Simulation summary

Within DFT (PBEsol), Pt4Ni5 (I4/mmm) (+1.6% biaxial strain in the (001) plane, other dimensions held) is found to have an average nearest-neighbour interatomic distance of 2.559 Å, a d_min(Pt–first shell) of 2.540 Å and a longest center-to-vertex distance in the Pt coordination polyhedron of 2.850 Å.
K2InH5 (P4/mmm) was studied in hybrid DFT (HSE06), where its calculated minimum direct energy gap equals 2.486 eV, its modulus of rigidity (Hill average) equals 9.53 GPa, its polycrystalline Young's modulus (Hill) equals 24.13 GPa, its elastic stiffness constant C11 equals 32.96 GPa, its elastic stiffness constant C12 equals 1.54 GPa and its elastic stiffness constant C13 equals 9.25 GPa.
Within DFT (PBEsol), CaGa4O7 (C2/c) is found to have an effective mass of electrons of 0.35 m₀.
W3Au (Pm-3n) (-1.6% uniaxial strain parallel to [111]) was studied in DFT (r2SCAN), where its uniaxial stress (tension positive) equals -1.418 GPa.
Pd7Pb (Fm-3m) was studied in EAM (force field) (remark: without LO-TO splitting), where its highest-frequency Γ mode without LO–TO splitting equals 198 cm^-1.
Within DFT (r2SCAN), WTiNb2O8 (Cm) is found to have a N(E) within ~0.4 eV of E_F of 0.223 states/eV per atom.
InGa2 (I4/mmm) was studied in DFT (r2SCAN), where its unit-cell parameter a equals 3.382 Å, its lattice constant c equals 10.97 Å, its theoretical density equals 6.725 g/cc and its average nearest-neighbour interatomic distance equals 2.916 Å.
Lu4AlSiNO8 (P21/c) was studied in DFT (PBEsol), where its lowest zone-center optical phonon frequency (negative if imaginary) equals 50.38 cm^-1.
Pd3Sb2Sn3 (R-3m) was studied in hybrid DFT (HSE06), where its calculated E_g equals 0.00 eV.
Hf3Pb2 (P4/mbm) was studied in hybrid DFT (HSE06), where its average volume per atom equals 23.1 Å3/atom.
InAl4As4Sb (I-4m2) (under 2 GPa) was studied in DFT (PBEsol), where its photon energy at which the absorption coefficient reaches 10 μm⁻¹ equals 2.195 eV, its optical reflectivity at a wavelength of 589 nm equals 37.33 %, its refractive index at 589 nm equals 4.105, its extinction coefficient κ (λ = 589 nm) equals 0.375, its refractive index at 193 nm equals 1.007 and its extinction coefficient κ (λ = 193 nm) equals 2.458.
Within DFT (r2SCAN), Co2Ag2Ru (I4mm) (remark: doubtful: it relaxed to a cell whose proportions differ from the given one's by over 8%) is found to have an average volume per atom of 14.3 Å3/atom.